DFT results

- GaTi3 (Pmmn), (001)-oriented surface, 10.2 Å thick: optB88-vdW work function 3.60 eV
- TiTbSi (P4/nmm), (100)-oriented surface, 4.0 Å thick: PBEsol mean distance to the nearest neighbour 2.645 Å, distance between the film's outermost nuclei 2.248 Å, shortest distance between two atoms 2.564 Å
- PdRb2SSe (Cmc2_1), (100)-oriented surface, 7.4 Å thick: r²SCAN surface energy 0.63 J/m²
- ZnMg5 (R32), Mg_Zn^0 center, supercell of 48 atoms: r²SCAN mean outward shift of the defect site's first shell of neighbours 0.059 Å, largest shift of a host atom 0.068 Å
- PtPd3Zr3As4 (Cm): r²SCAN hole mass (harmonic mean over directions) 0.380 m_e, energy of mixing from Zr3Pt4As4 and Zr3Pd4As4 in the I-42m structure 0.049 meV/atom
- Ca5Pb3 (P63/mcm), In substituting for Pb, 1 in 12: BEEF-vdW density of states within about 0.4 eV of the Fermi level 0.663 states/eV per atom
- BiSbSSe2 (P2/m): HSE06+D3(BJ) energy of mixing from Bi2SSe2 and Sb2SSe2 in the R-3m structure 0.648 meV/atom
- Cs2TlMnCl6 (Fm-3m): r²SCAN formation energy -1.76 eV per atom
- Al4Co6MoTi (I4/mmm): PET-OMat-S (machine-learned potential) volume 12.1 Å³ per atom
- IrLa6Te2 (P31m), P_Te center, site fraction 1/6: r²SCAN density of states within about 0.4 eV of the Fermi level 0.998 states/eV per atom
- perovskite calcium hafnate, F_O center (next to 2 Ca and 2 Hf), site fraction 1/24: r²SCAN calculated widest gap near the Fermi level 5.194 eV, calculated gap between filled and empty levels 0.000 eV
- La2NBi (P4/nmm), (100)-oriented surface, 7.2 Å thick: r²SCAN mean distance to the nearest neighbour 2.586 Å, distance between the film's outermost nuclei 4.881 Å, shortest distance between two atoms 2.156 Å
- AuYSi (P-62m), (10-10)-oriented surface, 18.0 Å thick: r²SCAN+rVV10+SOC work function 3.05 eV
- CrLaS3 (Pnma), P_S center (next to 2 Cr), site fraction 1/24: BEEF-vdW (remark: doubtful: it includes the strain energy of another functional's geometry) substitution energy 1.86 eV
- O1-NiO2 (P-3m1), Hf substituting for Ni, 1 in 9: HSE06+D3(BJ) calculated widest gap near the Fermi level 2.449 eV, calculated gap between filled and empty levels 2.449 eV
- Sn3Ga8Ca4Ge (I4/mmm): OFR2 calculated band gap 0.00 eV